First-principles data

compound, space group, case, theory, remark, result
a single Zr adatom at a close-packed step of fcc Co(100), -, -, transition-state theory on r2SCAN+rVV10 with RPBE's prefactor, this method missed its lab check on barriers, "interlayer mass-transport rate per path, hopping mechanism, downward, at 25 °C 0.070 s⁻¹; interlayer mass-transport rate per path, hopping mechanism, downward, at 100 °C 34 s⁻¹; interlayer mass-transport rate per path, hopping mechanism, downward, at 250 °C 40000 s⁻¹; interlayer mass-transport rate per path, hopping mechanism, downward, at 400 °C 2e+06 s⁻¹"
gaseous nitrosyl fluoride (FNO), -, "F atom (bonded to N), in the isolated-molecule limit", all-electron r2SCAN ΔSCF on r2SCAN+rVV10 geometries, -, F 1s binding energy shift relative to F bonded to H in gas-phase HF -2.47 eV
single Cu adatom on the Al(111) surface whose outermost layer is one-quarter Zr, -, -, transition-state theory on PBEsol with r2SCAN+rVV10's prefactor, "not checked against measurements; the adatom is metastable, as it's lower once it enters or rearranges the surface; the added element's arrangement is assumed", k_hop per path along the easiest direction (T = 25 °C) 7.8e+10 s⁻¹; k_hop per path along the easiest direction (T = 100 °C) 1.7e+11 s⁻¹
α-Al2O3, R-3c, "Ni on Al's site, charge 0, spin 1/2, about C1 symmetry, nucleus: O with 3 Al at 1.85 to 1.96 Å and 1 Ni at 1.98 Å, 1.98 Å from the atom with the most spin", HSE06, -, ¹⁷O isotropic hyperfine coupling constant -33.9 MHz; anisotropic part b of the ¹⁷O hyperfine interaction (A∥ = a_iso + 2b) -8.35 MHz; nuclear quadrupole coupling constant of ¹⁷O 2.66 MHz; asymmetry parameter η 0.80; local spin population from Voronoi analysis 0.040 electrons; s-orbital spin population in the atom's PAW sphere 0.004 electrons
vacuum-separated HfO2 (010) slab containing 6 cation planes and constructed from the non-centrosymmetric orthorhombic structure (space group Pca2_1), -, "polar axis c, 2×1 cell, bare, doped with 1 Ti for Hf per 53 Å² cell, dopants in the second cation layer at the face with the higher vacuum level before doping", r2SCAN+rVV10, not checked against measurements; the k-mesh can miss a band edge, "vacuum level minus VBM at the face whose vacuum level was higher before doping 7.99 eV; ionization energy of the face with the lower pre-doping vacuum level 8.11 eV; EA of the face with the higher vacuum level before doping 4.69 eV; EA, face with the lower undoped vacuum level 4.81 eV; calculated energy gap (counting any surface states) 3.30 eV"
reactant complex of the gas-phase abstraction Ir(cod)Cp + OH → Ir(cyclo[CH2CH2CHCHCH2CHCHCH])Cp + H2O, -, "doublet; cod: 1,5-cyclooctadiene", PBE0-D3(BJ)//ωB97X-D3(BJ), not checked against measurements, ΔH_298 with respect to the isolated reactants -50.5 kJ/mol
"Mo/o-Hf0.5Zr0.5O2/Mo stack in short circuit ((001)-oriented Pca2_1 film, (110)-oriented metal)", -, "8 cation planes thick, ordered alloy, bcc Mo strained to fit the film, abrupt single-domain model, polarization counted from cubic fluorite, with Sc in place of all the outermost cations and 1/2 O removed for each outermost cation at its top interface, at the top electrode", PBEsol on r2SCAN+rVV10 geometries, the same calculation in r2SCAN+rVV10 missed its lab check; includes any change in the interface's bonding, ferroelectric modulation of the electron barrier height (polarisation away from minus towards the electrode) 1.60 eV
monoclinic zirconium(IV) oxide, -, "Au_Zr, charge +2, spin 1/2, about C1 symmetry, nucleus: O with 3 Zr at 2.17 to 2.24 Å, with the most spin", DD-PBE0 on HSE06 geometries, -, ¹⁷O isotropic hyperfine coupling constant -44.1 MHz; anisotropic part b of the ¹⁷O hyperfine interaction (A∥ = a_iso + 2b) -119 MHz; nuclear quadrupole coupling constant of ¹⁷O -13.0 MHz; local spin population from Voronoi analysis 0.780 electrons
amorphous indium-zinc oxide (1:5 In:Zn), -, "In atom (bonded to 5 O at 2.08 to 2.18 Å), non-defective cell, melt-quench realization 6", r2SCAN, "such values missed their lab check, which had only other elements; a learned potential made the glass", C_Q(¹¹⁵In) 129 MHz; electric field gradient asymmetry parameter 0.77
cubic ruthenium monosilicide, "Pm-3m, cubic", "Ag dissolved, chemical potentials bounded by the elemental phases or spontaneous vacancy formation, competing compounds not considered", r2SCAN, not checked against measurements; this route is in doubt, "Q_int (equilibrium, Ru-rich, from the most stable site) 8.02 eV; Q_int (equilibrium, Si-rich, from the most stable site) 7.75 eV"
monoclinic β-Ga2O3 (C2/m) with 5.56% of the O atoms replaced by I (3.2×10²¹ cm⁻³), -, "supercell with periodic neutral dopants, site neighbouring 3 Ga with 1 at tetrahedral sites, lattice constants from r2SCAN for the undoped host, no spin-orbit", r2SCAN, the same calculation in HSE06 missed its lab check, calculated band gap change of the undoped host at the same electron concentration in a jellium background -0.043 eV; optical bandgap increase of the undoped host with as many excess electrons in a homogeneous neutralizing background 1.880 eV; optical effective mass of the undoped host with the same number of electrons added in a jellium background 0.591 mₑ; unscreened plasma energy E_p of the undoped host with an equal conduction-electron density on a uniform positive background 2.72 eV
a free-standing (10-10) film of 6 cation layers cut from wurtzite (P63mc) AlN, -, "3×2 cell, bare, doped with 1 La for Al per 92 Å² cell, dopants in the second cation layer", r2SCAN+rVV10, not checked against measurements, effective coordination number averaged over La sites 3.9; average bond length around lanthanum 2.359 Å; average net Bader charge per La atom 1.81 e; average change in the vectors between bonded atoms far from any dopant 0.00 Å
O-vacancy defect close to the Al2O3-on-InP(001) interface (InP termination: In), -, "0.1 Å into the amorphous Al2O3 from interface 1, the upper cation-terminated (001) face of InP against Al2O3, at a site bonded to 1 Al + 2 In", HSE06, one site in one model; shallow levels aren't counted; includes a wider rearrangement of the stack; a lower structure may be missing, most stable defect charge state with the Fermi energy at the valence-band maximum of InP 2 e; stable charge state for the Fermi level at the InP conduction band minimum 0.00 e
"hydroxylated monoclinic HfO2(-111), with 2.3 terminal OH, 2.3 bridging OH and 2.3 H2O per nm²", -, "surface O atom (bonded to H and Hf, and to Zr of the adsorbate; 0.1 Å below the adsorbate-free surface's top heavy atom; one of 2 alike) beside the adsorbed product of the step O-H* + ZrCp(NMe2)3 → O-Zr(C5H5)(NMe2)2* + HNMe2, coverage 0.76 per nm²", HSE06 ΔSCF on r2SCAN+rVV10 geometries, "its lab check passed, but had no case like this; the product may have lower forms", binding energy E_b of the oxygen 1s level with respect to the vacuum level of the surface without adsorbates (calibrated to one measured line) 535.77 eV; O 1s binding energy shift relative to the substrate peak 1.05 eV
monoclinic indium gallium zinc oxide, "P2/m, monoclinic", "Li_Zn–F_i center, ordered-cation model, N↑ − N↓ equivalent to 4 μB at q = +2 and 3 μB at q = +1", HISS + one-dimensional multiphonon theory with HSE06 coupling, "the same atoms are lower as another defect; from an extrapolated curve; other routes probably dominate; such values missed their lab check badly, and real capture can be far faster", "σ_n (direct multiphonon, 300 K, q = +2) 2.4e-23 cm²"
amorphous Si3N4 with 4.3 NH2/nm² and 4.3 NH/nm², -, "band of the symmetric C-H stretch of CH3 bonded to Si (3 modes per cell) at the reacting site after the step N-H* + SiMe3(NMe2) → N-SiMe3* + HNMe2, 1.2 nm² per periodic cell", PBEsol, "one small patch, and a learned potential made the glass; the product may have lower forms", avg. bond length (stretching bonds) 1.105 Å
a-InGaZnO (In:Ga:Zn = 3:2:1), -, "O atom (of a hydroxyl; neighbours Ga at 1.97 Å (which has 5 O), In at 2.22 Å (6 O), In at 2.47 Å (6 O); H at 0.975 Å; 0.97 Å from the defect) at interstitial H (charge +1; as a hydroxyl; nearest metals Ga at 2.4 Å, In at 2.6 Å, Ga at 2.7 Å, Ga at 2.7 Å and In at 3.2 Å)", HSE06 ΔSCF on r2SCAN geometries, "a learned potential made the glass; without the cell's charged background, about 0.2 eV higher per unit of positive charge", O 1s XPS binding energy shift vs. the mean over O atoms in the defect-free film 1.50 eV
Pt, Fm-3m, "solute Co on the (111) surface, unreconstructed, with the B step (close-packed, with a triangular microfacet), on the vicinal (332) surface with terraces 12.8 Å wide, one Co per 8.3 Å of step, with Co in place of a top-layer Pt atom in the terrace's middle", PBEsol, -, Δz above the unrelaxed top layer of the terrace -0.18 Å; shortest cobalt-platinum distance 2.62 Å
gaseous CHF2, -, name: difluoromethyl radical, binary-encounter-Bethe (BEB) theory on G0W0 levels//ωB97X-D3(BJ), not checked against measurements, 100 eV total electron ionisation (EI) cross-section 4.45 Å²; 200 eV total electron ionisation (EI) cross-section 4.04 Å²; 500 eV total electron ionisation (EI) cross-section 2.65 Å²; 1000 eV total electron ionisation (EI) cross-section 1.68 Å²
otherwise H-passivated Ge(001)-2×1 surface, -, "reaction SiF4(g) → SiF3* + F* (dissociative adsorption) at the two atoms of one dimer (bare Ge and bare Ge), in-plane supercell area 2.56 nm²", r2SCAN+rVV10, -, "zero-point energy correction to the activation energy from the adsorbed state -0.02 eV; change in the transition-state energy on including ZPE, versus separated reactants -0.01 eV; zero-point energy correction to the adsorption energy before reaction 0.01 eV; zero-point energy correction to the reaction energy from the separated reactants to the product 0.00 eV"
WH4(O)···AlH2F product complex formed by gas-phase ligand exchange between WH3(O)F and AlH3, -, calculated as a singlet, ωB97X-D3(BJ), -, W–F distance (bond broken in the reaction) 3.72 Å; W–F Mayer BO (bond cleaved in the reaction) 0.00; Al–H distance (bond broken in the reaction) 3.33 Å; Al–H Mayer BO (bond cleaved in the reaction) 0.00; W–H distance (bond formed in the reaction) 1.70 Å; Mayer bond order (MBO) of the W–H bond created during the reaction 0.96
amorphous SiBCN with 8% H (modelled as Si28B24N54C8H10), -, "reaction Si-N + CH3OH → Si-OCH3 + H-N of one molecule with one Si-N bond, at one 1.84 Å bond picked for a low transition state and for a low product, with the attacked Si bonded to 4 N, and the leaving N to 3 Si at angles of 108° and 129° to the bond", r2SCAN+rVV10, this method missed its lab check on reaction energies; the glass is a bond-switching model; this glass's gap and easiest reactions may be those of defects, "Δ_rE relative to the infinitely separated molecule and glass, negative if exoergic -2.26 eV"
"TiBr4 adsorbed on TiN(111), with a full layer of NH in the places of the next N", -, "coverage 1.08 per nm², intact", r2SCAN+rVV10, an idealized termination, "min. d(H···Br), H-bond with surface N-H as the donor 2.65 Å; largest Br-Ti bond length change, adsorbed minus free molecule 0.096 Å"
gas-phase dissociation Zr(tBu)(OMe)3 → Zr(tBu)(OMe)2 + OCH3, -, -, ωB97M-V//ωB97X-D3(BJ), not checked against measurements, D_0 5.05 eV
SiO2 on Si0.5Ge0.5(001) strained to Si, -, "Si dangling bond (backed by two Si and one Ge, a model of the Pb1 centre) near the interface, 1.0 Å into the Si0.5Ge0.5 from interface 1, total charge 0, reaction: Si-H → H in one of that atom's back bonds", r2SCAN, one path at one site in one model; the end is hardly a minimum; the same calculation in HSE06 missed its lab check, reverse barrier 0.02 eV; reaction energy 1.86 eV
α-cristobalite SiO2(101) surface with 4.9 single silanol groups/nm², -, "reaction O-BF2* + H2O → O-BF(OH)* + HF (co-reactant's ligand exchange; following O-H* + BF3 → O-BF2* + HF; the grafted B is bonded to one O of the surface), A_cell = 1.63 nm²", HSE06-D3(BJ)//r2SCAN+rVV10 with a ωB97M-V cluster correction, not checked against measurements, adsorption energy E_ads of the reactant (negative = exothermic) -0.91 eV; energy of reaction ΔE_r (reactants and products both separated) 0.04 eV; reaction energy from isolated reactants to adsorbed products (before desorption) -0.43 eV; ΔE_des (gaseous product) 0.47 eV
RuOF4(ads) → RuF4(ads) + O(ads) on Ru(0001) at an Al precoverage of 13.8 nm⁻², -, lateral cell area: 1.02 nm², harmonic transition-state theory on RPBE//rev-vdW-DF2, "no saddle, as the path falls straight to the products; may be too fast, as any rise to the separated fragments isn't counted; further bonds break past the saddle", "log10 γ at 300 °C, γ = reaction probability per gas-surface collision 0.0"
wurtzite GaN, P63mc, "Mo on Ga's site, charge +2, spin 1/2, about Cs symmetry, nucleus: N with 1 Mo at 1.91 Å and 3 Ga at 2.01 to 2.05 Å, 1.91 Å from the atom with the most spin, mean of 2 alike", HSE06, -, ¹⁴N Fermi contact hyperfine constant -2.61 MHz; dipolar hyperfine coupling T of ¹⁴N (A∥ = A_iso + 2T) 2.16 MHz; ¹⁴N nuclear quadrupole coupling constant 0.69 MHz; asymmetry parameter η 0.21; local spin population from Voronoi analysis 0.032 electrons; s-orbital spin population in the atom's PAW sphere -0.001 electrons
ordered Hf0.5Zr0.5O2, "Pc, monoclinic", "Si_Hf–Ta_Hf center, polar orthorhombic phase, Hf and Zr in alternate (001) planes, charge 0, spin 1/2, about C1 symmetry, nucleus: Zr with 7 O at 2.06 to 2.26 Å, 3.35 Å from the atom with the most spin", DD-PBE0 on HSE06 geometries, this charge is never the stable one, local spin population from Voronoi analysis 0.019 electrons
gas-phase dissociative electron attachment e⁻ + S(NEtMe)2 → S(NEtMe) + NEtMe⁻, -, -, ωB97M-V//ωB97X-D3(BJ), not checked against measurements, 0 K thermochemical threshold energy 1.46 eV
polar Pca2₁ phase of Hf0.5Zr0.5O2 with 12.5 cat.% Al and 6.25 cat.% Mo, -, "zero external stress, one Hf13Zr13Al4Mo2O64 SQS supercell, one domain, index 1 for the long axis and 3 for the polar axis, pointing along P relative to fluorite", PBEsol, not checked against measurements, piezoelectric modulus e33 -1.96 C m⁻²; piezoelectric modulus e31 -2.74 C m⁻²; piezoelectric modulus e32 -2.05 C m⁻²; piezoelectric modulus e15 -0.59 C m⁻²; piezoelectric modulus e24 0.67 C m⁻²
a-InGaZnO (In:Ga:Zn = 2:1:3), -, "O atom (neighbours Ga at 1.85 Å (which has 4 O), Zn at 2.06 Å (4 O), Zn at 2.13 Å (4 O), In at 2.17 Å (6 O); 2.68 Å from the defect) at an O vacancy with one H 2.2 Å away (charge -1; as H on metal; the missing O was bonded to 1 Ga and 2 Zn; the metals nearest to the vacant site are In at 1.6 Å, In at 1.8 Å, Ga at 2.5 Å, Zn at 2.6 Å and Zn at 3.2 Å)", LAK on r2SCAN geometries, "such values missed their lab check; a learned potential made the glass; the structure isn't a minimum in HSE06; metals trap two of the electrons, and in HSE06 such forms are almost never as stable as charge +1; includes a lasting rearrangement of the glass", ¹⁷O quadrupolar coupling constant C_Q 2.46 MHz; electric field gradient asymmetry parameter 0.81